rev-vdW-DF2 gives Sn3MoSe6Te2 in Pm a crystal density of 6.246 g/cc, a mean nearest-neighbour (NN) spacing of 2.696 Å, a cell parameter a of 6.913 Å, a unit-cell edge length b of 3.754 Å, a c-axis length of 12.31 Å and a β (conventional cell) of 100.6 °.